α-SiO₂(0001) (quartz) with 9.7 geminal Si–OH groups per nm², surface O atom (bonded to H and Si, and to Mo of the adsorbate; donating an H bond to O; 0.2 Å above the adsorbate-free surface's top heavy atom) beside intact adsorbed MoOCl4, coverage 0.70 per nm²; PBEsol ΔSCF on r2SCAN+rVV10 geometries (remark: its lab check passed, but had no case like this); core-level O 1s binding energy (from the vacuum level of the adsorbate-free surface, calibrated to one measured line): 538.57 eV; core-level O 1s binding-energy shift (relative to the substrate's own line): 0.59 eV
non-crystalline HfO₂ carrying 6.7 OH per nm² of surface, surface O atom (bonded to 3 Hf, and to Al of the adsorbate; 2.9 Å below the adsorbate-free surface's top heavy atom) beside intact adsorbed AlMe2(OiPr), coverage 0.84 per nm²; r2SCAN ΔSCF on r2SCAN+rVV10 geometries (remark: its lab check passed, but had no case like this; one small patch, and a learned potential made the glass); core-level O 1s binding energy (from the vacuum level of the adsorbate-free surface, calibrated to one measured line): 535.22 eV; core-level O 1s binding-energy shift (relative to the substrate's own line): 0.87 eV; initial-state part of the O 1s shift (relative to the substrate's own line): 0.62 eV; final-state (screening) part of the O 1s shift (relative to the substrate's own line): 0.25 eV
amorphous Al2O3 with 7.2 OH per nm², surface O atom (bonded to Al, and to Mo of the adsorbate; 2.1 Å below the adsorbate-free surface's top heavy atom) beside intact adsorbed MoF6, coverage 0.90 per nm²; r2SCAN ΔSCF on r2SCAN+rVV10 geometries (remark: its lab check passed, but had no case like this; one small patch, and a learned potential made the glass; the surface is metastable, as it has a lower form; includes a rearrangement of the slab; at best metastable, as a reacted form is lower; a bond of the surface opens); core-level O 1s binding energy (from the vacuum level of the adsorbate-free surface, calibrated to one measured line): 536.68 eV; core-level O 1s binding-energy shift (relative to the substrate's own line): 0.64 eV; initial-state part of the O 1s shift (relative to the substrate's own line): 1.48 eV; final-state (screening) part of the O 1s shift (relative to the substrate's own line): -0.84 eV
bare amorphous InGaZnO4, surface O atom (bonded to Ga and In, and to Mg of the adsorbate; 0.1 Å below the adsorbate-free surface's top heavy atom) beside intact adsorbed MgCp2, coverage 0.86 per nm²; PBEsol ΔSCF on r2SCAN+rVV10 geometries (remark: its lab check passed, but had no case like this; one small patch, and a learned potential made the glass; partly dissociated, with a bond stretched by over 18%; at best metastable, as a reacted form is lower); core-level O 1s binding energy (from the vacuum level of the adsorbate-free surface, calibrated to one measured line): 536.30 eV; core-level O 1s binding-energy shift (relative to the substrate's own line): 0.22 eV